DFT results

According to DFT-HSE06, hexaiododisilane (SiI3) (R-3) has a computed band gap of 3.8 eV.

At the DFT-HSE06 level, alpha-boron shows a computed least direct gap of 2.50 eV. As measured, B (amorphous) has a smallest direct gap of 1.38 eV (film, from spectral dependence of imaginary permittivity, optical constants).

According to r2SCAN+rVV10, rhombohedral tin(II) telluride has a computed least direct gap of 0.24 eV. As measured, SnTe (rock-salt, Fm-3m) has a band gap of 0.3 eV (0 K, direct).

According to DFT-HSE06, AuGaO2 (R-3m) has a computed least direct gap of 2.93 eV.

At the DFT-PBE level, LaPtSi (P63/mmc) shows a formation energy of -1.1 eV/atom.

At the r2SCAN+U level, vanadium dioxide (VO2) (Pca21) shows an energy above competing phases of -15 meV/atom.

At the r2SCAN+U level, AgCoF3 (C2/c) shows a density of 5.94 g/cm³ and an energy above competing phases of -8 meV/atom.

At the DFT-r2SCAN level, Bi2CoMnO6 (R3) shows a magnetic moment of 0.0 μB/atom.

According to r2SCAN+rVV10, LuAlCl6 (Pnn2) has a volume of 23 Å³/atom.

At the DFT-r2SCAN level, Y2Au2Zn (Immm) shows a magnetic moment of 0.0 μB/atom.

According to DFT-HSE06, beryllium carbonate (BeCO3) (P-6) has a computed band gap of 6.5 eV.

At the DFT-r2SCAN level, ScTi4N5 (I4/m) shows a density of 5.19 g/cm³, an energy above competing phases of 16 meV/atom, a cohesive energy of 6.65 eV/atom and a states at Fermi level of 0.40 per eV per atom.